Calculated properties

According to r2SCAN+rVV10, polar orthorhombic (Pca21) ZrO2 with Be on 3.12% of the cation sites and compensating vacancies on 1.56% of the O sites ((001) film at 0% biaxial strain, one quasi-random Zr31BeO63 cell, single domain, axis 1 the long one and 3 along the polarization as counted from fluorite) has a clamped-ion contribution to the piezoelectric constant e33 of 0.63 C m⁻², an ionic contribution to the piezoelectric coefficient e33 of -3.02 C m⁻² and a clamped-ion elastic stiffness C33 of 422 GPa. At the r2SCAN+rVV10 level, HfO2:Sn (Pca2₁, Sn on 6.25% of cation sites) ((111) film with εxx = εyy = +2% in the film plane, one quasirandom Hf30Sn2O64 supercell, monodomain, index 1 for the long axis, index 3 for the polarization direction relative to fluorite) shows a clamped-ion contribution to the piezoelectric constant e33 of 0.58 C m⁻², an ionic contribution to the piezoelectric coefficient e33 of -2.54 C m⁻² and a clamped-ion elastic stiffness C33 of 438 GPa. At the r2SCAN+rVV10 level, HfO2:C (Pca2₁, C on 3.12% of cation sites) (mechanically free, single Hf31CO64 SQS, monodomain, long axis as 1, polarization as 3, sign of P taken from the fluorite reference) shows a clamped-ion contribution to the piezoelectric constant e33 of 0.59 C m⁻², an ionic contribution to the piezoelectric coefficient e33 of -1.66 C m⁻² and a clamped-ion elastic stiffness C33 of 463 GPa. At the r2SCAN+rVV10 level, wurtzite-type AlN with calcium substituted on 8.33% and zirconium on 8.33% of the cation sites ((0001)-oriented film at -2% biaxial strain, single Al40Ca4Zr4N48 special quasirandom structure, monodomain) shows a clamped-ion contribution to the piezoelectric constant e33 of -0.59 C m⁻², an ionic contribution to the piezoelectric coefficient e33 of 1.86 C m⁻² and a clamped-ion elastic stiffness C33 of 449 GPa. According to r2SCAN+rVV10, wurtzite-type AlN with zinc substituted on 12.5% and germanium on 12.5% of the cation sites (stress-free, Al36Zn6Ge6N48 SQS supercell, one configuration, monodomain) has a clamped-ion contribution to the piezoelectric constant e33 of -0.55 C m⁻², an ionic contribution to the piezoelectric coefficient e33 of 1.77 C m⁻² and a clamped-ion elastic stiffness C33 of 472 GPa. At the r2SCAN+rVV10 level, manganese-doped HfO2 in the polar Pca2_1 phase, Mn on 6.25% of cation sites with compensating V_O on 3.12% of O sites (mechanically free, single Hf30Mn2O62 SQS, monodomain, long axis as 1, polarization as 3, sign of P taken from the fluorite reference) shows a clamped-ion contribution to the piezoelectric constant e33 of 0.56 C m⁻², an ionic contribution to the piezoelectric coefficient e33 of -1.71 C m⁻² and a clamped-ion elastic stiffness C33 of 434 GPa. According to r2SCAN+rVV10, wurtzite GaN with La on 33.3% of the cation sites ((0001) film at 0% biaxial strain, one quasi-random Ga32La16N48 cell, single domain) has a clamped-ion contribution to the piezoelectric constant e33 of -1.01 C m⁻², an ionic contribution to the piezoelectric coefficient e33 of 2.06 C m⁻² and a clamped-ion elastic stiffness C33 of 308 GPa. According to r2SCAN+rVV10, indium-doped ZrO2 in the polar Pca2_1 phase, In on 6.25% of cation sites with compensating V_O on 1.56% of O sites ((001) film with εxx = εyy = -2% in the film plane, one quasirandom Zr30In2O63 supercell, monodomain, index 1 for the long axis, index 3 for the polarization direction relative to fluorite) (remark: functionals disagree widely) has a clamped-ion contribution to the piezoelectric constant e33 of 0.65 C m⁻² and an ionic contribution to the piezoelectric coefficient e33 of -1.38 C m⁻². At the r2SCAN+rVV10 level, scandium-doped Hf0.5Zr0.5O2 in the polar Pca2_1 phase, Sc on 6.25% of cation sites with compensating V_O on 1.56% of O sites ((001) film with εxx = εyy = +1% in the film plane, one quasirandom Hf15Zr15Sc2O63 supercell, monodomain, index 1 for the long axis, index 3 for the polarization direction relative to fluorite) shows a clamped-ion contribution to the piezoelectric constant e33 of 0.58 C m⁻², an ionic contribution to the piezoelectric coefficient e33 of -2.20 C m⁻² and a clamped-ion elastic stiffness C33 of 425 GPa. At the r2SCAN+rVV10 level, wurtzite-type AlN with boron substituted on 8.33% and lanthanum on 8.33% of the cation sites (stress-free, Al40B4La4N48 SQS supercell, one configuration, monodomain) shows a clamped-ion contribution to the piezoelectric constant e33 of -0.49 C m⁻², an ionic contribution to the piezoelectric coefficient e33 of 2.17 C m⁻² and a clamped-ion elastic stiffness C33 of 448 GPa. According to r2SCAN+rVV10, AlN (wurtzite), Si content 6.25% of cation sites, compensating cation vacancies 2.08% of cation sites ((0001)-oriented film at +3% biaxial strain, single Al44Si3N48 special quasirandom structure, monodomain) has a clamped-ion contribution to the piezoelectric constant e33 of -0.28 C m⁻², an ionic contribution to the piezoelectric coefficient e33 of 2.42 C m⁻² and a clamped-ion elastic stiffness C33 of 423 GPa. At the r2SCAN+rVV10 level, wurtzite-type AlN with zinc substituted on 16.7% and titanium on 16.7% of the cation sites ((0001)-oriented film at -3% biaxial strain, single Al32Zn8Ti8N48 special quasirandom structure, monodomain) shows a clamped-ion contribution to the piezoelectric constant e33 of -0.88 C m⁻², an ionic contribution to the piezoelectric coefficient e33 of 1.75 C m⁻² and a clamped-ion elastic stiffness C33 of 480 GPa. At the r2SCAN+rVV10 level, polar orthorhombic (Pca21) HfO2 with Nb on 3.12% of the cation sites and N on 1.56% of the anion sites (mechanically free, single Hf31NbO63N SQS, monodomain, long axis as 1, polarization as 3, sign of P taken from the fluorite reference) shows a clamped-ion contribution to the piezoelectric constant e33 of 0.63 C m⁻², an ionic contribution to the piezoelectric coefficient e33 of -2.01 C m⁻² and a clamped-ion elastic stiffness C33 of 457 GPa. According to r2SCAN+rVV10, wurtzite GaN with Be on 12.5% of the cation sites and Ti on 12.5% of the cation sites (stress-free, one quasi-random Ga36Be6Ti6N48 cell, single domain) has a clamped-ion contribution to the piezoelectric constant e33 of -0.94 C m⁻², an ionic contribution to the piezoelectric coefficient e33 of 1.99 C m⁻² and a clamped-ion elastic stiffness C33 of 444 GPa. At the r2SCAN+rVV10 level, wurtzite ZnO with Mg on 33.3% of the cation sites ((0001) film at -3% biaxial strain, one quasi-random Zn32Mg16O48 cell, single domain) shows a clamped-ion contribution to the piezoelectric constant e33 of -0.56 C m⁻², an ionic contribution to the piezoelectric coefficient e33 of 1.60 C m⁻² and a clamped-ion elastic stiffness C33 of 346 GPa. According to r2SCAN+rVV10, strontium-doped Hf0.5Zr0.5O2 in the polar Pca2_1 phase, Sr on 6.25% of cation sites with compensating V_O on 3.12% of O sites ((001) film with εxx = εyy = -2% in the film plane, one quasirandom Hf15Zr15Sr2O62 supercell, monodomain, index 1 for the long axis, index 3 for the polarization direction relative to fluorite) (remark: functionals disagree widely) has a clamped-ion contribution to the piezoelectric constant e33 of 0.57 C m⁻² and an ionic contribution to the piezoelectric coefficient e33 of -1.63 C m⁻². At the r2SCAN+rVV10 level, wurtzite-type AlN with zinc substituted on 8.33% and silicon on 8.33% of the cation sites ((0001)-oriented film at +2% biaxial strain, single Al40Zn4Si4N48 special quasirandom structure, monodomain) shows a clamped-ion contribution to the piezoelectric constant e33 of -0.38 C m⁻², an ionic contribution to the piezoelectric coefficient e33 of 2.18 C m⁻² and a clamped-ion elastic stiffness C33 of 444 GPa. At the r2SCAN+rVV10 level, polar o-HfO2 co-doped on the cation sublattice with Y (6.25%) and Ta (6.25%) (mechanically free, single Hf28Y2Ta2O64 SQS, monodomain, long axis as 1, polarization as 3, sign of P taken from the fluorite reference) shows a clamped-ion contribution to the piezoelectric constant e33 of 0.62 C m⁻², an ionic contribution to the piezoelectric coefficient e33 of -2.06 C m⁻² and a clamped-ion elastic stiffness C33 of 451 GPa. According to r2SCAN+rVV10, Pca2₁ ZrO2 (film orientation (101), biaxial strain +1%, domain state: single, tensor axes: 1 = long axis, 3 = P direction from the fluorite reference) has a clamped-ion contribution to the piezoelectric constant e33 of 0.66 C m⁻², an ionic contribution to the piezoelectric coefficient e33 of -2.26 C m⁻² and a clamped-ion elastic stiffness C33 of 418 GPa. According to r2SCAN+rVV10, polar orthorhombic (space group No. 29) Hf0.5Zr0.5O2 co-substituted with La (6.25% of cation sites) and Ti (3.12% of cation sites) plus compensating O-site vacancies (1.56% of O sites) (mechanically free, single Zr15Hf14La2TiO63 SQS, monodomain, long axis as 1, polarization as 3, sign of P taken from the fluorite reference) has a clamped-ion contribution to the piezoelectric constant e33 of 0.60 C m⁻², an ionic contribution to the piezoelectric coefficient e33 of -2.23 C m⁻² and a clamped-ion elastic stiffness C33 of 422 GPa. According to r2SCAN+rVV10, wurtzite-type GaN with zinc substituted on 12.5% and tin on 12.5% of the cation sites (stress-free, Ga36Zn6Sn6N48 SQS supercell, one configuration, monodomain) has a clamped-ion contribution to the piezoelectric constant e33 of -0.83 C m⁻², an ionic contribution to the piezoelectric coefficient e33 of 1.76 C m⁻² and a clamped-ion elastic stiffness C33 of 431 GPa. At the r2SCAN+rVV10 level, polar o-ZrO2 co-doped on the cation sublattice with Y (12.5%) and Ta (12.5%) (mechanically free, single Zr24Y4Ta4O64 SQS, monodomain, long axis as 1, polarization as 3, sign of P taken from the fluorite reference) shows a clamped-ion contribution to the piezoelectric constant e33 of 0.64 C m⁻², an ionic contribution to the piezoelectric coefficient e33 of -2.53 C m⁻² and a clamped-ion elastic stiffness C33 of 422 GPa. According to r2SCAN+rVV10, wz-GaN with a cation-site Gd concentration of 8.33% ((0001)-oriented film at -3% biaxial strain, single Ga44Gd4N48 special quasirandom structure, monodomain) has a clamped-ion contribution to the piezoelectric constant e33 of -1.01 C m⁻², an ionic contribution to the piezoelectric coefficient e33 of 1.53 C m⁻² and a clamped-ion elastic stiffness C33 of 469 GPa. At the r2SCAN+rVV10 level, polar orthorhombic (Pca21) ZrO2 with Y on 6.25% of the cation sites, compensating vacancies on 1.56% of the O sites and uncompensated vacancies on 1.56% of the O sites (stress-free, one quasi-random Zr30Y2O62 cell, single domain, axis 1 the long one and 3 along the polarization as counted from fluorite) shows a clamped-ion contribution to the piezoelectric constant e33 of 0.60 C m⁻², an ionic contribution to the piezoelectric coefficient e33 of -2.22 C m⁻² and a clamped-ion elastic stiffness C33 of 411 GPa.